Computed values

We ran r²SCAN on PBEsol geometries on randomly distributed Cu_Rh substitutional defects in Rh in Fm-3m, No. 225 (2.9 for every 100 atomic sites of the perfect crystal) and found that its density of states at the Fermi level is 1.2 states/(eV atom). We ran PBEsol on rescaled r²SCAN geometries on an unsupported Ø 0.95 nm nanowire with [001] axial orientation, made of titanium silicide TiSi2 in Cmcm, No. 63 (Ti6Si12 per period, 18 atoms in total) (remark: its moments gain little, and may vanish with more k-points) and found that its density of states at the Fermi level is 0.494 states/(eV atom).